r2SCAN run on amorphous InGaZnO4 quenched at 270 K/ps, O atom (bonded to 3 In and 1 Ga; 3.03 Å from the defect) at an O vacancy holding one H (charge -1; as H on metal; the missing O was bonded to 2 In and 1 Ga; nearest metals Zn at 1.7 Å, In at 2.0 Å, In at 2.5 Å, Zn at 3.0 Å and Ga at 3.5 Å) (remark: not checked against measurements; a learned potential made the glass; it may ionize in a larger cell; metals trap two of the electrons, and in HSE06 such forms are almost never as stable as charge +1; without the cell's charged background, about 0.2 eV higher per unit of positive charge; with the core hole its sign may differ) finished: initial-state O 1s binding-energy shift (relative to its element's mean in the defect-free film) = 0.08 eV, initial-state O 1s binding-energy shift (relative to the same atom without the defect) = -0.29 eV